r²SCAN predicts that intermetallic Fe7Al8 [C222_1] has a ρ of 5.04 g/cm^3, a signed distance to the hull of all other phases (positive above) of 29 meV atom⁻¹, a cohesive energy (E_coh) of 4.31 eV atom⁻¹ and a DOS(EF) of 0.49 per eV per atom.

r2SCAN+U gives Zn2WO4 (zinc tungsten oxide) [C222_1] a ρ of 8.03 g/cm^3 and a signed distance to the hull of all other phases (positive above) of 74 meV atom⁻¹.

r2SCAN+rVV10 gives MoNi2ZnP3 [P21/m] a ρ of 6.50 g/cm^3, a signed distance to the hull of all other phases (positive above) of 75 meV atom⁻¹, a cohesive energy (E_coh) of 4.47 eV atom⁻¹ and a DOS(EF) of 0.33 per eV per atom.

r2SCAN+rVV10 gives NbSe3 (niobium selenide) [P2_1/m] (non-spin-polarized) a ρ of 6.41 g/cm^3, a cohesive energy (E_coh) of 4.49 eV atom⁻¹ and a DOS(EF) of 0.30 per eV per atom. As measured, NbSe3 (monoclinic, Pm) has a density of 6.406 g/cm³.

r²SCAN predicts that MgMn2N2 [C2/m] has a ρ of 5.14 g/cm^3, a signed distance to the hull of all other phases (positive above) of -6 meV atom⁻¹, a cohesive energy (E_coh) of 4.25 eV atom⁻¹ and a DOS(EF) of 0.23 per eV per atom.

r²SCAN gives CaNi4Si [Pmma] (no spin) a ρ of 6.28 g/cm^3, a cohesive energy (E_coh) of 4.63 eV atom⁻¹ and a DOS(EF) of 0.406 per eV per atom.

r2SCAN+U gives BaGe2VO6 [C2/c] a ρ of 5.26 g/cm^3 and a signed distance to the hull of all other phases (positive above) of 63 meV atom⁻¹.

r2SCAN+U predicts that NaCu2O2 (sodium copper oxide) [Pnma] has a ρ of 5.12 g/cm^3 and a signed distance to the hull of all other phases (positive above) of -38 meV atom⁻¹.

r²SCAN gives Cu2GeO5 [Pm] a ρ of 5.45 g/cm^3, a signed distance to the hull of all other phases (positive above) of 45 meV atom⁻¹, a cohesive energy (E_coh) of 4.26 eV atom⁻¹ and a DOS(EF) of 0.13 per eV per atom.

r²SCAN predicts that YIrB [P21/c] has a ρ of 9.75 g/cm^3, a signed distance to the hull of all other phases (positive above) of -19 meV atom⁻¹, a cohesive energy (E_coh) of 6.66 eV atom⁻¹ and a DOS(EF) of 0.42 per eV per atom.

r2SCAN+rVV10 predicts that Y2Cu2MgS5 (yttrium copper magnesium sulfide) [P2_1/c] has a ρ of 4.39 g/cm^3, a signed distance to the hull of all other phases (positive above) of 48 meV atom⁻¹ and a cohesive energy (E_coh) of 5.01 eV atom⁻¹.

r2SCAN+U predicts that Na2Ni2(SO4)3 [C2/c] has a ρ of 3.32 g/cm^3 and a signed distance to the hull of all other phases (positive above) of -1 meV atom⁻¹.

r²SCAN gives AuMoN (gold molybdenum nitride) [P4mm] a ρ of 12.21 g/cm^3, a signed distance to the hull of all other phases (positive above) of 300 meV atom⁻¹, a cohesive energy (E_coh) of 4.68 eV atom⁻¹ and a DOS(EF) of 0.46 per eV per atom.

r²SCAN predicts that Al4Ru3O12 [P21/c] has a ρ of 5.60 g/cm^3, a cohesive energy (E_coh) of 5.83 eV atom⁻¹ and a DOS(EF) of 0.199 per eV per atom.

r²SCAN gives Sr3La2Sb4 (strontium lanthanum antimonide) [P4_12_12] a ρ of 5.39 g/cm^3 and a cohesive energy (E_coh) of 3.93 eV atom⁻¹.

r2SCAN+rVV10 gives AsO5Sb [P2_12_12_1] (non-spin-polarized) a ρ of 5.33 g/cm^3 and a cohesive energy (E_coh) of 4.11 eV atom⁻¹.